First-principles data

Crystal; Symmetry; Case; Theory; Near-Fermi-level density of states (DOS, window half-width ≈ 0.4 eV) [states/eV per atom]
trigonal W2Ti4C5Si; P3m1; fixed W2Mo4C5Si cell; OFR2; 0.526